DFT results

formula	symmetry	system	functional	result
TiMoN2	Pnnm	-	PET-MAD-S 1.6 (machine-learned potential)	shear modulus (Hill average) 155.4 GPa; Young's modulus (Hill average) 387.3 GPa; Poisson's ratio (Hill average) 0.246; longitudinal speed of sound in a polycrystal 8.020 km/s; transverse speed of sound in a polycrystal 4.653 km/s; elastic Debye temperature 715.0 K
ScTaN2	#160	-	DFT-LDA	density of states within about 0.2 eV of the Fermi level 0.064 states/eV per atom
InGa5B2P8	#160	-	HSE06 hybrid DFT	calculated smallest direct gap 0.780 eV; hole mass (harmonic mean over directions) 0.359 m_e
Ga7P3As2Sb2	#160	-	DFT (PBEsol)	volume 23 Å³/atom
Sc4AsP2Te	#65	-	r2SCAN meta-GGA	density of states within about 0.2 eV of the Fermi level 0.258 states/eV per atom
Cu3Al	#44	-	DFT (PBEsol)	density of states within about 0.2 eV of the Fermi level 0.293 states/eV per atom; mean Fermi velocity 8.834 10⁵ m/s
HfCu3	#221	-	optB88-vdW	volume 15 Å³/atom
RbCdIrI2Br2Cl2	#1	-	BLYP	volume 38 Å³/atom
Ca4MgTe3S2	Imm2	-	HSE06 hybrid DFT	volume 28 Å³/atom
Ca2IrPt3	#166	-	r2SCAN meta-GGA	volume 18 Å³/atom
Ba2AlTaO6	#47	on the lattice of Pb2AlTaO6	r2SCAN meta-GGA	mean distance to the nearest neighbour 2.105 Å; mean distance from the Ba site to its 12 nearest neighbours 2.792 Å
Co2Si	Fm-3m	+2% biaxial strain in the (001) plane, other dimensions held	WC	magnetic moment 0.2 μB/atom